First-principles data

With r2SCAN+rVV10, we obtain for monoclinic MnSbTe4 (C2/m, #12) a net spin moment of 0.49 μ_B/atom.
Calculations on monoclinic CoPdAs6 (C2/m, #12) with HSE06 hybrid DFT yield a calculated energy gap of 0.00 eV.
With r2SCAN meta-GGA, we obtain for monoclinic Sc8C3P2 (C2/m, #12) a net spin moment of 0.16 μ_B/atom.
Calculations on tetragonal CdBeSe2 (P-4m2, #115) with r2SCAN meta-GGA yield a principal EFG component Vzz at the Cd site of -7.19 ×10²¹ V/m², an electric field gradient asymmetry η at the cadmium nucleus of 0.00, a principal EFG component Vzz at the Be site of 0.149 ×10²¹ V/m², an electric field gradient asymmetry η at the beryllium nucleus of 0.00, an unsigned quadrupole coupling constant (QCC) of Be of 0.190 MHz and a highest Be NQR frequency of 0.095 MHz.